Calculated properties

Compound, Symmetry, Method, Density of states within about 0.4 eV of the Fermi energy [states/eV per atom]
HgSe₆Sn₅, C2/m, DFT-HSE06, 0.174